Calculated properties

r2SCAN gives Sc₂MoRu₃ (space group Cmmm) a mean interband ε2 from 800 to 2500 nm of 33.

r2SCAN gives Lu₂NS (space group P6₃/mmc) a mean interband ε2 from 800 to 2500 nm of 1.2.

r2SCAN predicts that ScPt₃Al₂ (space group P6₃/mmc) has a mean interband ε2 from 800 to 2500 nm of 29.

r2SCAN predicts that Mg₂Pt₉Ga (space group P4/mmm) has a mean interband ε2 from 800 to 2500 nm of 40.

r2SCAN predicts that Zr₈Co₂Pt (space group C2/m) has a mean interband ε2 from 800 to 2500 nm of 48.

r2SCAN gives HfPtGa₂ (space group Cmcm) a mean interband ε2 from 800 to 2500 nm of 22.

r2SCAN gives Ti2TaGe6 (space group C222) a mean interband ε2 from 800 to 2500 nm of 30.

r2SCAN gives Pd₄P (space group I4₁/a) a mean interband ε2 from 800 to 2500 nm of 46.

r2SCAN+rVV10 predicts that PtSe (space group R-3m) has a mean interband ε2 from 800 to 2500 nm of 22.

r2SCAN predicts that Sr₄InGa₂ (space group R-3m) has a mean interband ε2 from 800 to 2500 nm of 33.

r2SCAN predicts that SrCa₃Cu (space group Pm-3m) has a mean interband ε2 from 800 to 2500 nm of 28.

r2SCAN gives LaNiRh (space group P-6m2) a mean interband ε2 from 800 to 2500 nm of 35.

r2SCAN predicts that Zr3Ni2Si3 (space group Cmcm) has a mean interband ε2 from 800 to 2500 nm of 28.

r2SCAN predicts that Sc₂Ru₅AlSi₂ (space group P4/mbm) has a mean interband ε2 from 800 to 2500 nm of 20.

r2SCAN predicts that Ti2NiAs (space group P21/m) has a mean interband ε2 from 800 to 2500 nm of 35.

r2SCAN predicts that CrCoAl₅ (space group P4/mmm) has a mean interband ε2 from 800 to 2500 nm of 24.